Computed values

Within transition-state theory on optB88-vdW//r2SCAN+rVV10, RuO4 adsorbed on a full inhibitor layer of methanethiol (bound by MeSH → CH3S* + ½ H2; 6.2 per nm²) on clean TiN(100) (1.78 nm² cell, gas at 10 Pa) (remark: not checked against measurements; with estimated vibrations) is found to have a log10(θ) at adsorption-desorption equilibrium for the intact molecule, 250 °C, reactions ignored of 0.0. Within transition-state theory on optB88-vdW//r2SCAN+rVV10, tetrakis(dimethylamido)hafnium adsorbed on a full inhibitor layer of CF3C2H4SH (bound by CF3C2H4SH → C3H4SF3* + ½ H2; 5.7 per nm²) on clean Ru(0001) surface (1.57 nm² cell, gas at 10 Pa) (remark: not checked against measurements; with estimated vibrations) is found to have a log10(θ) at adsorption-desorption equilibrium for the intact molecule, 250 °C, reactions ignored of -9.1.